DFT results

* Pt-Ni compound Pt₇Ni₂ [P-31m, trigonal], under an applied pressure of 5 GPa: r²SCAN+rVV10 (remark: doubtful) spin polarisation of the electronic states near the Fermi level -29.28 %
* Ba-Rh-Zn compound BaRh₂Zn [R-3m, rhombohedral]: r²SCAN enthalpy of formation -0.4 eV per atom
* Al₄N₃P [Cm, monoclinic]: r²SCAN mh* (harmonic average over directions) 0.401 m_0, shear modulus (VRH average) 89.64 GPa, aggregate Young's modulus Y (VRH) 226.3 GPa, polycrystalline Poisson's ratio ν (Hill average) 0.262, empirically estimated Vickers hardness 13.54 GPa
* In2Ga2PSbAs2 [Pm]: HSE06 calculated electronic band gap 0.5 eV
* calcium magnesium telluride (Ca₄MgTe₅) [Immm, orthorhombic], +1% equibiaxial strain in (001): r²SCAN strain energy 1.622 meV/atom, avg. in-plane stress (+ = tension) 0.820 GPa
* Sc-Ru-Ni-In compound ScRuNiIn [F-43m, cubic]: TPSS DOS within ~0.2 eV of EF 0.348 states/eV per atom, average Fermi velocity 3.705 10⁵ m/s
* BaPdInAl [R3m]: rMS-RPBEl DOS within ~0.2 eV of EF 0.871 states/eV per atom, average Fermi velocity 3.765 10⁵ m/s
* LaSbO₄ [I4₁/a, tetragonal]: PBEsol enthalpy of formation -2.4 eV per atom
* Zr-Pt-Ag-Au compound Zr₈Pt₂AgAu [I4/mmm, tetragonal]: HSE06 volume 21 Å^3/atom
* MgLu₂GeO₆ [R3, rhombohedral]: PBEsol volume 11 Å^3/atom
* Hf2ZrSSe5 [Cm]: LDA mh* (harmonic average over directions) 0.257 m_0
* cadmium mercury zinc telluride (Cd₅HgZn₂Te₈) [P3m1, trigonal]: AM05 electron effective mass m* 0.04 m_0